Calculations on trigonal Al2CuNi3Hf2 [P3m1] with SevenNet-0 (machine-learned potential) yield a K0 of 153 GPa.